| compound | space group | system | measured | theory | remark | result |
|---|---|---|---|---|---|---|
| In₆GaN₇ | R3 | ε_[11̄00] = -1.2%, uniaxial | - | r²SCAN | - | length of lattice vector c 8.561 Å; crystal density 6.818 g/cc; average nearest-neighbour interatomic distance 2.085 Å; shortest Ga–neighbor distance in the first coordination shell 1.968 Å; maximum first-shell Ga–neighbour separation r_max 1.974 Å; mean transverse normal strain 0.368 % |
| UPtIn | P6̄2m | +1.5% (101̄0) biaxial strain | unstrained UPtIn (Fe2P type, P-62m): c = 4.058 Å | PBEsol | - | length of lattice vector c 4.190 Å; crystal density 14.31 g/cc; average nearest-neighbour interatomic distance 2.838 Å; shortest U–neighbor distance in the first coordination shell 2.991 Å; maximum first-shell U–neighbour separation r_max 3.395 Å; (101̄0) out-of-plane strain -1.754 % |
| BaC₂ | C2/c | - | - | r²SCAN | doubtful | length of lattice vector c 8.233 Å |